Computed values

r2SCAN on r2SCAN+rVV10 geometries run on clean monoclinic HfO2(-111) slab, surface O atom (bonded to 2 Hf, and to Ta of the adsorbate; 0.1 Å above the adsorbate-free surface's top heavy atom) beside intact adsorbed Ta(NMe2)5, adsorbed at an areal density of 0.76/nm² (remark: partly dissociated, with a bond stretched by over 18%) finished: Bader charge of O (ground state) = -1.28 e, Bader charge of O (with the core hole, counting its charge) = -0.79 e